First-principles data

1. Cu6AuGe2 (Immm), Mössbauer signal from 197Au nuclei: DFT (r2SCAN) quadrupole splitting ΔEQ of Au -1.58 mm/s, electric field gradient Vzz at Au -14.6 ×10²¹ V/m², electric field gradient asymmetry η at the gold nucleus 0.33
2. Y6AuTe3S2 (C2/m), Mössbauer signal from 197Au nuclei: r2SCAN+rVV10 quadrupole splitting ΔEQ of Au -0.42 mm/s
3. Sc4Rh3Au (P4/mmm), Mössbauer signal from 197Au nuclei: DFT (r2SCAN) quadrupole splitting ΔEQ of Au 0.12 mm/s, electric field gradient Vzz at Au 1.11 ×10²¹ V/m², electric field gradient asymmetry η at the gold nucleus 0.00
4. LaIrPt (Imma), Mössbauer signal from 193Ir nuclei: DFT (r2SCAN) quadrupole splitting ΔEQ of Ir -3.29 mm/s, electric field gradient Vzz at Ir -21.3 ×10²¹ V/m², electric field gradient asymmetry η at the iridium nucleus 0.03
5. La3Mg2Pt2AuIn (Amm2), 197Au Mössbauer spectrum: DFT (r2SCAN) quadrupole splitting ΔEQ of Au -0.64 mm/s, electric field gradient Vzz at Au -5.87 ×10²¹ V/m², electric field gradient asymmetry η at the gold nucleus 0.37
6. Ni3Ir2Pt2 (C2/m), Mössbauer signal from 193Ir nuclei: DFT (r2SCAN) quadrupole splitting ΔEQ of Ir -0.38 mm/s, electric field gradient Vzz at Ir -2.40 ×10²¹ V/m², electric field gradient asymmetry η at the iridium nucleus 0.42
7. AuNb2Te4 (P3m1), Mössbauer signal from 197Au nuclei: r2SCAN+rVV10 quadrupole splitting ΔEQ of Au -1.84 mm/s, electric field gradient Vzz at Au -17.4 ×10²¹ V/m², electric field gradient asymmetry η at the gold nucleus 0.00
8. Sr2IrP (P2_1/m), Mössbauer signal from 193Ir nuclei: r2SCAN+rVV10 quadrupole splitting ΔEQ of Ir -8.19 mm/s, electric field gradient Vzz at Ir -53.0 ×10²¹ V/m², electric field gradient asymmetry η at the iridium nucleus 0.10
9. Cu2Au2In (C2/m), Mössbauer signal from 197Au nuclei: DFT (r2SCAN) quadrupole splitting ΔEQ of Au -0.56 mm/s, electric field gradient Vzz at Au -5.15 ×10²¹ V/m², electric field gradient asymmetry η at the gold nucleus 0.41
10. NbCoAu (Cmcm), 197Au Mössbauer spectrum: DFT (r2SCAN) quadrupole splitting ΔEQ of Au -1.37 mm/s, electric field gradient Vzz at Au -12.9 ×10²¹ V/m², electric field gradient asymmetry η at the gold nucleus 0.05
11. Y2RhIrAl4 (Amm2), 193Ir Mössbauer spectrum: DFT (r2SCAN) quadrupole splitting ΔEQ of Ir -1.58 mm/s, electric field gradient Vzz at Ir -9.62 ×10²¹ V/m², electric field gradient asymmetry η at the iridium nucleus 0.64
12. Cu2AuGa (I-4m2), Mössbauer signal from 197Au nuclei: DFT (r2SCAN) quadrupole splitting ΔEQ of Au -0.12 mm/s, electric field gradient Vzz at Au -1.09 ×10²¹ V/m², electric field gradient asymmetry η at the gold nucleus 0.00
13. LaAg2IrO6 (P2_1/c), Mössbauer signal from 193Ir nuclei: DFT (r2SCAN) quadrupole splitting ΔEQ of Ir 0.90 mm/s, electric field gradient Vzz at Ir 5.10 ×10²¹ V/m², electric field gradient asymmetry η at the iridium nucleus 0.95
14. KAuO (I4/mmm), Mössbauer signal from 197Au nuclei: DFT (r2SCAN) quadrupole splitting ΔEQ of Au -4.51 mm/s, electric field gradient Vzz at Au -42.4 ×10²¹ V/m², electric field gradient asymmetry η at the gold nucleus 0.16
15. Pd6Au2Zn (C2/m), Mössbauer signal from 197Au nuclei: DFT (r2SCAN) quadrupole splitting ΔEQ of Au -0.18 mm/s, electric field gradient Vzz at Au -1.49 ×10²¹ V/m², electric field gradient asymmetry η at the gold nucleus 0.84
16. YAuAl (P-6m2), 197Au Mössbauer spectrum: DFT (r2SCAN) quadrupole splitting ΔEQ of Au 4.64 mm/s, electric field gradient Vzz at Au 43.8 ×10²¹ V/m², electric field gradient asymmetry η at the gold nucleus 0.00